Computed values

Within r²SCAN ΔSCF on r²SCAN+rVV10 geometries, a surface Co atom (bonded to 9 Co, and to F of the adsorbate; 0.2 Å above the adsorbate-free surface's top heavy atom; one of 2 alike) beside intact adsorbed HfF4 on bare Co(0001) (coverage 1.19 per nm²) (remark: its lab check passed, but had no case like this; about the mean of a spin-split line) is found to have a core-level Co 2p3/2 binding-energy shift (relative to the substrate's own line) of -0.09 eV, an initial-state part of the Co 2p3/2 shift (relative to the substrate's own line) of -0.10 eV and a final-state (screening) part of the Co 2p3/2 shift (relative to the substrate's own line) of 0.01 eV.
Within r²SCAN ΔSCF on r²SCAN+rVV10 geometries, a Co atom (bonded to 5 C and Co; one of 2 alike) of intact adsorbed dicobalt hexacarbonyl tert-butylacetylene on hydroxylated monoclinic HfO2(-111), with 2.3 terminal OH and 2.3 bridging OH per nm² (coverage 0.76 per nm²) (remark: not checked against measurements; less sure, as electrons probably drifted into a level that the hole pulls down; less sure for a transition metal in a compound) is found to have a core-level Co 2p3/2 binding-energy shift (relative to Co bonded to 5 C and Co in gaseous CCTBA) of -0.27 eV and a final-state (screening) part of the Co 2p3/2 shift (relative to Co bonded to 5 C and Co in gaseous CCTBA) of -0.97 eV.
Within r²SCAN ΔSCF on r²SCAN+rVV10 geometries, a Co atom (bonded to 3 C and N, and to 3 Mo of the surface) of intact adsorbed Co(CO)3(NO) on bare Mo(110) (coverage 0.89 per nm²) (remark: not checked against measurements; less sure for a transition metal in a compound) is found to have a core-level Co 2p3/2 binding-energy shift (relative to Co bonded to N and 3 C in gaseous Co(CO)3(NO), after adding the adsorbate-free surface's work function) of -3.92 eV, an initial-state part of the Co 2p3/2 shift (relative to Co bonded to N and 3 C in gaseous Co(CO)3(NO), after adding the adsorbate-free surface's work function) of -0.95 eV and a final-state (screening) part of the Co 2p3/2 shift (relative to Co bonded to N and 3 C in gaseous Co(CO)3(NO), after adding the adsorbate-free surface's work function) of -2.97 eV.
Within PBEsol ΔSCF on r²SCAN+rVV10 geometries, a surface Co atom (bonded to 7 Si, and to Cl of the adsorbate; 0.5 Å below the adsorbate-free surface's top heavy atom; one of 2 alike) beside intact adsorbed MoCl5 on bare CoSi2(111), ending in a Si-Co-Si trilayer (coverage 0.91 per nm²) (remark: its lab check passed, but had no case like this; at best metastable, as a reacted form is lower) is found to have a core-level Co 2p3/2 binding-energy shift (relative to the substrate's own line) of -0.26 eV.
A Co atom (bonded to 4 C and Co) of intact adsorbed dicobalt hexacarbonyl tert-butylacetylene on bare NiSi(010), in the setting Pnma, whose b is the shortest axis (coverage 0.44 per nm²) was studied in PBEsol ΔSCF on r²SCAN+rVV10 geometries (remark: not checked against measurements; the thin slab distorts; the surface is metastable, as it has a lower form; partly dissociated, with a bond stretched by over 18%; a bond of the surface opens; less sure for a transition metal in a compound), where its core-level Co 2p3/2 binding-energy shift (relative to Co bonded to 5 C and Co in gaseous CCTBA, after adding the adsorbate-free surface's work function) equals -2.38 eV.
A Co atom (in C12H10Co2O6; bonded to 5 C and Co, and to Al of the surface; one of 2 alike) of reacted dicobalt hexacarbonyl tert-butylacetylene (rearranged) on bare Al(111) (coverage 0.91 per nm²) was studied in PBEsol ΔSCF on r²SCAN+rVV10 geometries (remark: not checked against measurements; other products may be lower; less sure for a transition metal in a compound), where its core-level Co 2p3/2 binding-energy shift (relative to Co bonded to 5 C and Co in gaseous CCTBA, after adding the adsorbate-free surface's work function) equals -2.65 eV.
Within RPBE ΔSCF on r²SCAN+rVV10 geometries, a Co atom (in C12H9Co2O6; bonded to 5 C) of reacted dicobalt hexacarbonyl tert-butylacetylene (split into C12H9Co2O6 (on O and Ru) and H (on Ru)) on (2×2)-O_hcp/Ru(0001) at θ_O = 0.25 (0.57 nm⁻² coverage) (remark: not checked against measurements; other products may be lower; less sure for a transition metal in a compound) is found to have a core-level Co 2p3/2 binding-energy shift (relative to Co bonded to 5 C and Co in gaseous CCTBA, after adding the adsorbate-free surface's work function) of -2.55 eV.
Within HSE06 ΔSCF on r²SCAN+rVV10 geometries, a Co atom (bonded to 5 C and Co; one of 2 alike) of intact adsorbed dicobalt hexacarbonyl tert-butylacetylene on clean monoclinic ZrO2(-111) surface (0.75 nm⁻² coverage) (remark: not checked against measurements; at best metastable, as a reacted form is lower; less sure for a transition metal in a compound) is found to have a core-level Co 2p3/2 binding-energy shift (relative to Co bonded to 5 C and Co in gaseous CCTBA) of -1.18 eV.